Task: estimate the r2SCAN with semicore states result for an In atom (bonded to 6 O at 2.04 to 2.30 Å) in a-In–Ga–Zn–O with cation ratio In:Ga:Zn = 1:1:2 (defect-free, quenched sample 2) (remark: such values missed their lab check, which had only other elements; a learned potential made the glass).
Answer: quadrupole coupling constant C_Q of ¹¹⁵In -326 MHz

Task: estimate the HSE06 on r2SCAN geometries result for an In atom (neighbours O at 2.05, 2.12, 2.13, 2.17 and 2.22 Å; nearest metal Zn at 2.92 Å; 2.35 Å from the defect) at an O vacancy (charge +2; the missing O was bonded to 2 In and 1 Zn; nearest metals Zn at 2.1 Å, In at 2.2 Å, In at 2.3 Å, In at 3.3 Å and Zn at 3.5 Å) in a-In–Ga–Zn–O with cation ratio In:Ga:Zn = 2:1:3 (remark: such values missed their lab check, which had only other elements; a learned potential made the glass).
Answer: quadrupole coupling constant C_Q of ¹¹⁵In 359 MHz and asymmetry parameter η of the electric field gradient tensor 0.56

Task: estimate the r2SCAN meta-GGA result for an In atom (bonded to 5 O; 3.13 Å from the defect) at an O vacancy (charge 0; the missing O was bonded to 2 In and 1 Zn; nearest metals In at 1.7 Å, Zn at 2.0 Å, In at 2.2 Å, In at 3.1 Å and Zn at 3.8 Å) in amorphous In-Zn oxide (In:Zn = 1:1) (remark: such values missed their lab check, which had only other elements; a learned potential made the glass).
Answer: quadrupole coupling constant C_Q of ¹¹⁵In -248 MHz and asymmetry parameter η of the electric field gradient tensor 0.52

Q: What does LAK on r2SCAN geometries give for an In atom (bonded to 5 O; 2.80 Å from the defect) at an O vacancy (charge 0; the missing O was bonded to 2 In, 1 Ga and 1 Zn; nearest metals Ga at 1.5 Å, Zn at 2.2 Å, In at 2.3 Å, In at 2.8 Å and Ga at 3.3 Å) in amorphous InGaZnO4 generated with a cooling rate of 270 K/ps (remark: such values missed their lab check, which had only other elements; a learned potential made the glass; the sign means little, as η is near 1)?
A: The quadrupole coupling constant C_Q of ¹¹⁵In is -291 MHz.

Q: What does r2SCAN meta-GGA give for an In atom (bonded to 6 O at 2.13 to 2.34 Å) in a-In–Ga–Zn–O with cation ratio In:Ga:Zn = 2:1:1 (defect-free, quenched sample 3) (remark: such values missed their lab check, which had only other elements; a learned potential made the glass)?
A: The quadrupole coupling constant C_Q of ¹¹⁵In is 197 MHz and the asymmetry parameter η of the electric field gradient tensor is 0.42.

Q: What does LAK on r2SCAN geometries give for an In atom (with a share of the trapped electrons; neighbours O at 2.18, 2.25, 2.32 and 2.45 Å; nearest metal Zn at 2.91 Å; 2.85 Å from the defect) at an O vacancy holding one H (charge -1; as H on metal; the missing O was bonded to 1 In, 1 Ga and 2 Zn; nearest metals Ga at 1.9 Å, Zn at 2.0 Å, Zn at 2.3 Å, In at 2.9 Å and Zn at 3.5 Å) in amorphous In-Ga-Zn oxide (In:Ga:Zn = 1:3:6) (remark: such values missed their lab check, which had only other elements; a learned potential made the glass; it may ionize in a larger cell; metals trap two of the electrons, and in HSE06 such forms are almost never as stable as charge +1)?
A: The quadrupole coupling constant C_Q of ¹¹⁵In is -275 MHz and the asymmetry parameter η of the electric field gradient tensor is 0.81.

Q: What does LAK on r2SCAN geometries give for an In atom (with a share of the trapped electrons; neighbours O at 2.08, 2.10 and 2.20 Å; nearest metal Zn at 2.64 Å; 3.13 Å from the defect) at interstitial H (charge -1; as a hydroxyl; nearest metals Ga at 2.4 Å, Ga at 2.5 Å, In at 2.6 Å, Zn at 3.0 Å and In at 3.1 Å) in a-In–Ga–Zn–O with cation ratio In:Ga:Zn = 5:1:3 (remark: such values missed their lab check, which had only other elements; a learned potential made the glass; it may ionize in a larger cell; metals trap two of the electrons, and in HSE06 such forms are almost never as stable as charge +1; includes a lasting rearrangement of the glass)?
A: The quadrupole coupling constant C_Q of ¹¹⁵In is 250 MHz and the asymmetry parameter η of the electric field gradient tensor is 0.67.

Task: estimate the HSE06 on r2SCAN geometries result for an In atom (bonded to 5 O; 3.80 Å from the defect) at an O vacancy (charge 0; the missing O was bonded to 3 In; nearest metals In at 1.5 Å, In at 2.1 Å, In at 2.5 Å, Zn at 2.8 Å and Zn at 3.3 Å) in amorphous In-Ga-Zn oxide (In:Ga:Zn = 4:2:3) (remark: such values missed their lab check, which had only other elements; a learned potential made the glass).
Answer: quadrupole coupling constant C_Q of ¹¹⁵In -246 MHz

Q: What does LAK on r2SCAN geometries give for an In atom (bonded to 5 O; 3.18 Å from the defect) at an O vacancy (charge 0; the missing O was bonded to 3 In; nearest metals In at 1.8 Å, In at 1.8 Å, In at 3.0 Å, In at 3.2 Å and In at 3.5 Å) in a-In–Ga–Zn–O with cation ratio In:Ga:Zn = 10:1:1 (remark: such values missed their lab check, which had only other elements; a learned potential made the glass)?
A: The quadrupole coupling constant C_Q of ¹¹⁵In is 172 MHz.

Q: What does LAK on r2SCAN geometries give for an In atom (bonded to 5 O; 2.93 Å from the defect) at interstitial H (charge +1; as a hydroxyl; nearest metals In at 2.7 Å, In at 2.8 Å, In at 2.9 Å, In at 2.9 Å and In at 3.0 Å) in a-In–Ga–Zn–O with cation ratio In:Ga:Zn = 2:3:1 (remark: such values missed their lab check, which had only other elements; a learned potential made the glass; the sign means little, as η is near 1)?
A: The quadrupole coupling constant C_Q of ¹¹⁵In is -67 MHz.

Task: estimate the r2SCAN meta-GGA result for an In atom (bonded to 5 O; 3.13 Å from the defect) at interstitial H (charge +1; as a hydroxyl; nearest metals In at 2.6 Å, Ga at 2.6 Å, In at 2.8 Å, In at 3.1 Å and In at 3.1 Å) in amorphous In-Ga-Zn oxide (In:Ga:Zn = 3:2:1) (remark: such values missed their lab check, which had only other elements; a learned potential made the glass; includes a lasting rearrangement of the glass).
Answer: quadrupole coupling constant C_Q of ¹¹⁵In -206 MHz and asymmetry parameter η of the electric field gradient tensor 0.45

Task: estimate the LAK on r2SCAN geometries result for an In atom (bonded to 6 O; 3.83 Å from the defect) at an O vacancy holding one H (charge -1; as H on metal; the missing O was bonded to 4 In; nearest metals In at 1.9 Å, In at 2.0 Å, In at 2.3 Å, In at 2.3 Å and Ga at 3.5 Å) in a-In–Ga–Zn–O with cation ratio In:Ga:Zn = 3:1:2 (remark: such values missed their lab check, which had only other elements; a learned potential made the glass; metals trap two of the electrons, and in HSE06 such forms are almost never as stable as charge +1; the sign means little, as η is near 1).
Answer: quadrupole coupling constant C_Q of ¹¹⁵In 121 MHz

Q: What does LAK on r2SCAN geometries give for an In atom (bonded to 6 O at 2.14 to 2.40 Å) in amorphous ternary oxide containing indium and zinc in a mole ratio of 1 to 3 (defect-free, quenched sample 2) (remark: such values missed their lab check, which had only other elements; a learned potential made the glass)?
A: The quadrupole coupling constant C_Q of ¹¹⁵In is 134 MHz.

Task: estimate the r2SCAN with semicore states result for an In atom (bonded to 6 O at 2.05 to 2.60 Å) in a-In–Ga–Zn–O with cation ratio In:Ga:Zn = 2:2:1 (defect-free, quenched sample 3) (remark: such values missed their lab check, which had only other elements; a learned potential made the glass).
Answer: quadrupole coupling constant C_Q of ¹¹⁵In -286 MHz

Task: estimate the r2SCAN meta-GGA result for an In atom (bonded to 5 O; to 6 O without the defect; 3.42 Å from the defect) at an O vacancy (charge +2; the missing O was bonded to 4 In; nearest metals In at 2.0 Å, In at 2.2 Å, In at 2.3 Å, In at 3.0 Å and Ga at 3.2 Å) in amorphous ternary oxide containing indium and gallium in a mole ratio of 3 to 1 (remark: such values missed their lab check, which had only other elements; a learned potential made the glass).
Answer: quadrupole coupling constant C_Q of ¹¹⁵In 162 MHz and asymmetry parameter η of the electric field gradient tensor 0.42

Q: What does LAK on r2SCAN geometries give for an In atom (with a share of the trapped electrons; neighbours O at 2.09, 2.10, 2.17 and 2.62 Å; nearest metal In at 2.73 Å; 3.89 Å from the defect) at an O vacancy holding one H (charge -1; as H on metal; the missing O was bonded to 1 Ga and 3 Zn; nearest metals Zn at 1.7 Å, Zn at 1.8 Å, Zn at 2.3 Å, Ga at 2.8 Å and In at 3.5 Å) in a-In–Ga–Zn–O with cation ratio In:Ga:Zn = 1:2:1 (remark: such values missed their lab check, which had only other elements; a learned potential made the glass; metals trap two of the electrons, and in HSE06 such forms are almost never as stable as charge +1)?
A: The quadrupole coupling constant C_Q of ¹¹⁵In is 337 MHz and the asymmetry parameter η of the electric field gradient tensor is 0.88.